crystal; case; method; remark; result
bare amorphous InGaZnO4; "surface O atom (bonded to H, Ga and In; 0.1 Å below the adsorbate-free surface's top heavy atom) beside reacted hexafluoroacetylacetone (enol) (split into C5HF6O2 (on In and Zn) and H (on O)), coverage 0.86 per nm²"; r2SCAN+rVV10; "one small patch, and a learned potential made the glass; other products may be lower"; "bonded O–H distance 0.97 Å; bonded O–Ga distance 1.88 Å; bonded O–In distance 2.13 Å"
HNMe2 adsorbed on fluorinated rutile SnO2(110), with 4.7 terminal F and 4.7 bridging F per nm²; coverage 0.78 per nm², intact; rev-vdW-DF2//r2SCAN+rVV10; "not checked against measurements; the gap nearly closes, so it's sensitive to the cell and method; depends on the slab's thickness"; binding energy to the surface (negative if bound) -1.28 eV
N(O) substitutional point defect at the 180° domain wall with (010) wall plane in FE orthorhombic Pca2_1 Hf0.5Zr0.5O2; tetragonal pattern: kept, polar layers: in register, cation order: alternating planes along c, defect charge: -1, position in nonpolar parent cell: (0.25, 0.75, 0.25), O site coordination: 3, wall area per defect: 53 Å²; r2SCAN+rVV10; "not checked against measurements; the wall slides freely from some places; the wall is held partway through a step, so it depends on the defects' spacing; uncorrected for its images' field, which can attract the wall"; Eb to the domain wall (positive if attractive) 0.236 eV
Ti(CH3)2Cl2(ads) → Ti(CH3)Cl2(ads) + CH3(ads) on Al3Ti(110) with Al termination; -; r2SCAN+rVV10//rev-vdW-DF2; "this method puts whole depositions too far uphill; may include the slab's own magnetism"; energy change of the surface reaction, each species adsorbed on its own 0.27 eV